Calculated properties

| compound | space group | case | functional | remark | defect formation energy [eV] |
|---|---|---|---|---|---|
| TiTa$_3$Co$_8$ | No. 115 | $\mathrm{Ti_{Ta}}^{×}$ center (next to 12 Co and 4 Ta), 24-atom cell, μ$_i$ = μ$_i$(pure element) | DFT-PBEsol | - | -0.3 |
| Hf9In2Al | P4/mmm | neutral H interstitial, 24-atom cell, from the pure elements | PET-OMAD-S (machine-learned potential) | - | -0.6 |
| ScIr$_2$In | No. 225 | $\mathrm{Sc_{In}}^{×}$ center, 32-atom cell, μ$_i$ = μ$_i$(pure element) | vdW-DF3-opt2 | - | -1.7 |
| MgRhPdGa | No. 216 | $\mathrm{v_{Rh}}^{×}$ center, 32-atom cell, μ$_i$ = μ$_i$(pure element) | hybrid DFT (HSE06) | doubtful: it includes the strain energy of another functional's geometry | 1.5 |
| MoSTe | No. 187 | $\mathrm{v_{S}}^{×}$ center, 54-atom cell, μ$_i$ = μ$_i$(pure element) | PET-OMat-S (machine-learned potential) | doubtful: it includes the strain energy of another functional's geometry | 2.9 |
| CdHg$_6$Te$_7$ | No. 1 | $\mathrm{Hg_{i}}^{×}$ center, 28-atom cell, μ$_i$ = μ$_i$(pure element) | AM05 | doubtful: it includes the strain energy of another functional's geometry | 1.5 |
| Fr$_4$IrO$_4$ | No. 12 | $\mathrm{v_{Fr}}^{×}$ center (4-fold site), 36-atom cell, μ$_i$ = μ$_i$(pure element) | mBEEF | not the ground state; doubtful: it includes the strain energy of another functional's geometry | 0.9 |
| Ag$_7$Al$_3$ | No. 1 | $\mathrm{v_{Ag}}^{×}$ center (site 5 of 7), Al-rich limit, 30-atom supercell | SCAN+rVV10 | doubtful: it includes the strain energy of another functional's geometry | 0.9 |
| In$_2$SbBi | No. 122 | $\mathrm{v_{Bi}}^{×}$ center, 32-atom cell, μ$_i$ = μ$_i$(pure element) | DFT-PBEsol | doubtful | 1.9 |
| Hf$_4$ZnC$_2$Sb | No. 187 | $\mathrm{v_{Hf}}^{×}$ center (site 1 of 2), 32-atom cell, μ$_i$ = μ$_i$(pure element) | SG4 | doubtful: it includes the strain energy of another functional's geometry | 4.2 |
| Ca$_2$Zn$_4$InGa$_3$ | No. 115 | $\mathrm{v_{Zn}}^{×}$ center (site 3 of 3), 30-atom cell, μ$_i$ = μ$_i$(pure element) | r2SCAN+rVV10 | - | 0.8 |
| LaCu$_2$Zn$_2$ | No. 139 | $\mathrm{Cu_{i}}^{×}$ center, 25-atom cell, μ$_i$ = μ$_i$(pure element) | DFT-PBEsol | - | 0.8 |